Cu(H3PO4)2(H2PO4)2 [P-1]
functional: r2SCAN+U+rVV10
field gradient Vzz (Cu): -17.9 ×10²¹ V/m²
field gradient's asymmetry (Cu): 0.12
quadrupole coupling size (Cu): 95.0 MHz
highest NQR line (Cu): 47.6 MHz